{"compound": "Ta4N5", "space_group": "I4/m", "system": "interstitial Ga", "method": "r2SCAN", "Bader charge on Ga [e]": 1.72, "Ga magnetic moment [Bohr magnetons]": 0, "defect relaxation volume [Å^3]": 6.0, "minimum Ga-N distance [Å]": 2.08}
{"compound": "bare (010) face of beta-Ga₂O₃", "system": "surface Ga atom (bonded to 5 O; 1.7 Å below the adsorbate-free surface's top heavy atom) beside reacted AlMe3 (split into C2H6Al (on Ga and O) and CH3 (on Ga)), 0.73 nm⁻² coverage", "method": "r²SCAN on r²SCAN+rVV10 geometries", "remark": "the surface is metastable, as it has a lower form; other products may be lower", "ground-state partial charge on Ga from Bader analysis [e]": 1.94, "Bader charge on core-ionised Ga, counting the hole's positive charge [e]": 2.31}
{"compound": "Ga atom dissolved interstitially in amorphous TiSi", "system": "starting positions at the largest voids, after relaxation, mean over sites", "method": "r2SCAN", "remark": "a learned potential made the glass", "net Bader charge on Ga at the saddle point of the lowest-barrier jump [e]": -0.43, "Bader volume of Ga at the transition state of the easiest hop [Å^3]": 16.3, "magnetic moment on Ga at the transition state for the lowest-energy-barrier hop [Bohr magnetons]": 0, "closest-atom distance from Ga at the transition state of the lowest-barrier diffusion hop [Å]": 2.41}
{"compound": "hexagonal gallium nitride", "system": "sulfur-on-nitrogen substitution complexed with a phosphorus-on-nitrogen substitution, charge +1, atom: Ga with 2 N at 1.89 Å, 1 P at 2.18 Å and 1 S at 2.25 Å, 2.2 Å from the defect", "method": "r2SCAN", "ground-state q_Bader(Ga) [e]": 1.35, "Δq_Bader(Ga) relative to the pristine bulk [e]": -0.26}
{"compound": "one Ga atom on a substrate-free InSe single layer with an isolated Se vacancy in the uppermost Se plane", "system": "at the transition state for crossing the sheet", "method": "r²SCAN+rVV10", "Bader charge on the Ga atom [e]": 0.49, "local magnetic moment on the Ga atom from Hirshfeld partitioning [Bohr magnetons]": 0.09, "total magnetic moment [Bohr magnetons]": 1, "minimum Ga–Se distance [Å]": 2.30, "minimum Ga–In distance [Å]": 2.65, "structural deformation energy of the sheet [eV]": 2.63}
{"compound": "3C-gallium phosphide", "system": "tellurium-on-phosphorus substitution, charge +1, atom: Ga with 3 P at 2.33 Å and 1 Te at 2.64 Å, 2.6 Å from the defect", "method": "r2SCAN", "ground-state q_Bader(Ga) [e]": 0.76, "Δq_Bader(Ga) relative to the pristine bulk [e]": -0.04}
{"compound": "pristine In₀.₅Ga₀.₅As(110)", "system": "surface Ga atom (bonded to 3 As, and to O of the adsorbate; 0.5 Å below the adsorbate-free surface's top heavy atom) beside intact adsorbed O3, 0.69 nm⁻² coverage", "method": "r²SCAN on r²SCAN+rVV10 geometries", "remark": "the alloy is an ordered stand-in; at best metastable, as a reacted form is lower", "ground-state partial charge on Ga from Bader analysis [e]": 0.97, "Bader charge on core-ionised Ga, counting the hole's positive charge [e]": 0.95}
{"compound": "monoclinic ZrO2", "space_group": "P21/c", "system": "Ga on Zr's site next to interstitial F, charge -2, on the O site with 3 Zr at 2.05 to 2.16 Å, atom: Ga with 5 O at 1.91 to 2.30 Å, part of the defect", "method": "r2SCAN", "ground-state q_Bader(Ga) [e]": 1.96}
{"compound": "B1 magnesium oxide", "system": "hydrogen interstitial complexed with a gallium-on-magnesium substitution, charge 0, atom: Ga with 1 H at 1.46 Å and 3 O at 1.93 Å, part of the defect", "method": "r2SCAN", "ground-state q_Bader(Ga) [e]": 1.62}
{"compound": "divanadium nitride", "space_group": "P3̄1m, no. 162", "system": "Gaᵢ diffusion", "method": "r2SCAN", "Bader atomic charge of gallium in the transition-state configuration [e]": -0.39, "magnetic moment of Ga at the transition state [Bohr magnetons]": 0, "defect relaxation volume in the saddle-point configuration [Å^3]": 14.5, "nearest gallium-vanadium distance at the transition state [Å]": 2.14, "nearest gallium-nitrogen distance at the transition state [Å]": 2.54}
{"compound": "wurtzite aluminum nitride", "system": "scandium-on-aluminum substitution complexed with a gallium-on-aluminum substitution, charge 0, atom: Ga with 4 N at 1.93 to 1.95 Å, part of the defect", "method": "r2SCAN", "ground-state q_Bader(Ga) [e]": 1.59}
{"compound": "gallium antimonide-I", "system": "tellurium-on-antimony substitution, charge +1, atom: Ga with 3 Sb at 2.64 to 2.65 Å and 1 Te at 2.76 Å, 2.8 Å from the defect", "method": "r2SCAN", "ground-state q_Bader(Ga) [e]": 0.37, "Δq_Bader(Ga) relative to the pristine bulk [e]": 0.06}
{"compound": "zinc-blende gallium arsenide", "system": "gallium antisite on the arsenic site complexed with a copper-on-gallium substitution, charge -2, atom: Ga with 3 Ga at 2.40 Å and 1 Cu at 2.66 Å, part of the defect", "method": "r2SCAN", "ground-state q_Bader(Ga) [e]": 0.11, "Δq_Bader(Ga) relative to the pristine bulk [e]": -0.56}
{"compound": "Ga atom dissolved interstitially in amorphous Ta₅₀C₂₅N₂₅", "system": "starting positions at the largest voids, after relaxation, mean over sites", "method": "r2SCAN", "remark": "a learned potential made the glass", "net Bader charge on Ga at the saddle point of the lowest-barrier jump [e]": 0.12, "Bader volume of Ga at the transition state of the easiest hop [Å^3]": 14.9, "magnetic moment on Ga at the transition state for the lowest-energy-barrier hop [Bohr magnetons]": 0, "closest-atom distance from Ga at the transition state of the lowest-barrier diffusion hop [Å]": 2.12}
{"compound": "TaN", "space_group": "P-6m2", "system": "Ga migration by the vacancy mechanism, on N's site, paired with a vacancy of N", "method": "r2SCAN", "Bader atomic charge of gallium in the transition-state configuration [e]": -0.89, "magnetic moment of Ga at the transition state [Bohr magnetons]": 0.04, "defect relaxation volume in the saddle-point configuration [Å^3]": 15.1, "nearest gallium-tantalum distance at the transition state [Å]": 2.32, "nearest gallium-nitrogen distance at the transition state [Å]": 2.96}
{"compound": "alpha-Al2O3", "space_group": "R-3c", "system": "Ga on Al's site next to Zn on Al's site, charge -1, atom: Ga with 6 O at 1.87 to 2.11 Å, part of the defect", "method": "r2SCAN", "ground-state q_Bader(Ga) [e]": 1.99}